Calculations on triclinic Ba24CoMo7O48 (space group P-1) with r2SCAN meta-GGA yield a mean atomic volume of 16.1 Å3/atom. With r2SCAN meta-GGA, we obtain for cubic Y3AlN (space group Pm-3m) a total magnetic moment per atom of 0.00 Bohr magnetons per atom. Calculations on the (010) surface of Sm3Ru2Ga3 (space group Cmcm) with r2SCAN meta-GGA yield an adsorption energy of intact CH4 (r²SCAN) of -0.20 eV. Calculations on Fe6GaB2 (space group Immm) with r2SCAN meta-GGA yield an E_f of -0.13 eV/atom. With HSE06 hybrid DFT, we obtain for Ge3Te2S (space group P-3m1) a calculated energy band gap of 0.38 eV. With r2SCAN meta-GGA, we obtain for orthorhombic Sc2Rh5Te (space group Pbam) a bulk elastic modulus of 185 GPa. With band alignment in G0W0 (on r2SCAN's bands), we obtain for the (102) surface of ZnAl2Te4 (space group I-4) (against: ZnTe) an E_vac − E_VBM at the G0W0 level of 6.65 eV, an EA (G0W0) of 3.71 eV, an electron injection barrier from ZnTe (G0W0) of -0.16 eV, a G0W0 valence band offset (hole barrier) from ZnTe of 0.46 eV and a lower of the electron and hole barriers from ZnTe (G0W0) of -0.16 eV. Calculations on tetragonal Pd2AgH2 (space group I4/mmm) with r2SCAN meta-GGA yield a mean atomic volume of 10.8 Å3/atom. With r2SCAN+U, we obtain for ZnCo3Fe8O16 (space group Cm) a maximum on-site magnetic moment of 3.95 μB, a magnetisation μ0M of 0.74 T and a FM stabilisation energy against the most favourable competing order of -175 meV per magnetic atom. Calculations on rhombohedral Ca4PdO6 (space group R-3c) with DD-r2SCANH with spin-orbit coupling yield a calculated energy band gap of 4.26 eV. With a learned potential, harmonic, on a structure that the potential relaxed and DFT didn't, we obtain for tetragonal Ca2HgZnS4 (space group I-42m) a lowest zone-center optical phonon frequency (MLIP, imaginary shown as negative) of 44 cm-1, a MLIP highest zone-center phonon frequency without the non-analytical correction of 310 cm-1, a lowest phonon frequency at cell-doubling wavevectors from a machine-learning potential (negative if imaginary) of 21 cm-1, a largest imaginary phonon frequency from a machine-learning potential (given as negative, 0 if none) of 0 cm-1, a highest phonon wavenumber calculated with a machine-learning force field of 366 cm-1 and a ⟨ωph⟩ (ML potential) of 189 cm-1. Calculations on monoclinic NdBi2TiNbO9 (space group P21) with r2SCAN meta-GGA yield a self-trapped hole level depth of 1.23 eV and a self-trapping energy EST of a hole of 0.474 eV. Calculations on orthorhombic Sr3P4 (space group Fdd2) with HSE06 hybrid DFT yield a calculated energy band gap of 1.52 eV. With r2SCAN meta-GGA, we obtain for orthorhombic SrAcRh(301) surface (space group Pnma) a vacuum work function of 2.63 eV. Calculations on hexagonal Y4ZnN3 (space group P63/mmc) with r2SCAN meta-GGA (remark: the magnetic order is undecided) yield a maximum on-site magnetic moment of 0.11 μB, a magnetisation μ0M of 0.05 T and a magnitude of the spin polarisation P at the Fermi energy of 28 %. Calculations on the (321) surface of CaMg3Cd12Te16 (space group I-43m) with r2SCAN meta-GGA yield a specific surface energy of 0.42 J/m2.